Crystal; Case; Functional; Remark; Result
rutile TiO2 with 4 interstitial H and 1 Ti vacancy in 8 formula units; stress-free P1 phase, most stable arrangement tested, ideal rutile frame with a ≤ b, single-domain state at fixed strain and 0 K; LDA; "the same calculation in r2SCAN+rVV10 missed its lab check; undoped rutile TiO2 comes out much too soft"; "smallest eigenvalue of the static dielectric tensor 58.3; middle eigenvalue of the static dielectric tensor 66.4; static dielectric constant κ along the highest-permittivity principal axis 99.7"
third intermediate in the aqueous cleavage of the Si-O bond of SiF3-OSi(OH)3 (a cluster model of SiO2) by H2F3⁻; "3 further explicit waters, etchant at 1 mol/L, associative path; at this point: adduct"; ωB97M-V/SMD//B3LYP-D4; -; "Wiberg bond order between the central Si and the leaving O 0.37; IAO atomic charge at the Si centre 2.01 e; IAO partial charge of the leaving oxygen atom -0.86 e"